Compound  Space group  Functional  Result
NaCmNb4O12  I4/mmm  r2SCAN  field gradient Vzz (Na) 0.05 ×10²¹ V/m²; field gradient's asymmetry (Na) 0.00; quadrupole coupling size (Na) 0.126 MHz; highest NQR line (Na) 0.063 MHz; field gradient Vzz (Nb) 3.50 ×10²¹ V/m²; field gradient's asymmetry (Nb) 0.45
LiIn2S3Br  R-3m  r2SCAN  field gradient Vzz (Li) 0.155 ×10²¹ V/m²; field gradient's asymmetry (Li) 0.00; quadrupole coupling size (Li) 0.150 MHz; highest NQR line (Li) 0.075 MHz; field gradient Vzz (S) -4.63 ×10²¹ V/m²; field gradient's asymmetry (S) 0.13
monoclinic Pb2P2Se6  P2_1/c  r²SCAN+rVV10  field gradient Vzz (Pb) -7.47 ×10²¹ V/m²; field gradient's asymmetry (Pb) 0.69; field gradient Vzz (P) -0.28 ×10²¹ V/m²; field gradient's asymmetry (P) 0.90
Ca3Rh3Si2  Pnma  r2SCAN  field gradient Vzz (Si) 2.38 ×10²¹ V/m²; field gradient's asymmetry (Si) 0.84
monoclinic RaYAgS3  C2/m  r²SCAN+rVV10  field gradient Vzz (Ag) -5.14 ×10²¹ V/m²; field gradient's asymmetry (Ag) 0.47; field gradient Vzz (Ra) -10.9 ×10²¹ V/m²; field gradient's asymmetry (Ra) 0.30; field gradient Vzz (Y) -2.66 ×10²¹ V/m²; field gradient's asymmetry (Y) 0.45
LiFeGe2O6  C2/c  r²SCAN+U  field gradient Vzz (Ge) -5.23 ×10²¹ V/m²; field gradient's asymmetry (Ge) 0.72; quadrupole coupling size (Ge) 24.8 MHz; highest NQR line (Ge) 3.95 MHz
tetragonal HfNi4As2  P4_2/mnm  r2SCAN  field gradient Vzz (Hf) -6.60 ×10²¹ V/m²; field gradient's asymmetry (Hf) 0.37; quadrupole coupling size (Hf) 538 MHz; highest NQR line (Hf) 114 MHz; field gradient Vzz (Ni) -1.92 ×10²¹ V/m²; field gradient's asymmetry (Ni) 0.75
MgRhF5  C2/c  r2SCAN  field gradient Vzz (Mg) 1.54 ×10²¹ V/m²; field gradient's asymmetry (Mg) 0.05; quadrupole coupling size (Mg) 7.40 MHz; highest NQR line (Mg) 2.22 MHz; field gradient Vzz (Rh) -7.01 ×10²¹ V/m²; field gradient's asymmetry (Rh) 0.69
rhombohedral Sc2Te3  R-3  r²SCAN+rVV10  field gradient Vzz (Te) -5.34 ×10²¹ V/m²; field gradient's asymmetry (Te) 0.79
Ba3In2O6  I4/mmm  r2SCAN  field gradient Vzz (In) 4.42 ×10²¹ V/m²; field gradient's asymmetry (In) 0.00; quadrupole coupling size (In) 82.5 MHz; highest NQR line (In) 13.7 MHz
tetragonal MgNi2Ge2  I4/mmm  r2SCAN  field gradient Vzz (Mg) -0.21 ×10²¹ V/m²; field gradient's asymmetry (Mg) 0.00; quadrupole coupling size (Mg) 0.990 MHz; highest NQR line (Mg) 0.297 MHz; field gradient Vzz (Ni) 0.43 ×10²¹ V/m²; field gradient's asymmetry (Ni) 0.00
orthorhombic Sc6InS4  Cmcm  r2SCAN  field gradient Vzz (In) 8.14 ×10²¹ V/m²; field gradient's asymmetry (In) 0.09; quadrupole coupling size (In) 152 MHz; highest NQR line (In) 25.3 MHz
trigonal Hf2Co3CuAl2  P3m1  r2SCAN  field gradient Vzz (Cu) -3.27 ×10²¹ V/m²; field gradient's asymmetry (Cu) 0.11; quadrupole coupling size (Cu) 17.4 MHz; highest NQR line (Cu) 8.71 MHz
rhombohedral LaPtAu4  R3m  r2SCAN  field gradient Vzz (La) 2.67 ×10²¹ V/m²; field gradient's asymmetry (La) 0.00; quadrupole coupling size (La) 13.3 MHz; highest NQR line (La) 2.85 MHz
tetragonal Ti5GaAs2  I4/mcm  r2SCAN  field gradient Vzz (Ga) 4.59 ×10²¹ V/m²; field gradient's asymmetry (Ga) 0.00; quadrupole coupling size (Ga) 19.0 MHz; highest NQR line (Ga) 9.49 MHz; field gradient Vzz (As) 8.40 ×10²¹ V/m²; field gradient's asymmetry (As) 0.91
monoclinic Mg2MnTaN4  P2/m  r2SCAN  field gradient Vzz (Mn) 3.49 ×10²¹ V/m²; field gradient's asymmetry (Mn) 0.15; quadrupole coupling size (Mn) 27.8 MHz; highest NQR line (Mn) 8.31 MHz; field gradient Vzz (Ta) -26.6 ×10²¹ V/m²; field gradient's asymmetry (Ta) 0.01